formula	symmetry	functional	mean atomic volume [Å³/atom]
tetragonal Ag2Cd3MgSc6	I4mm, #107	PBEsol	20.7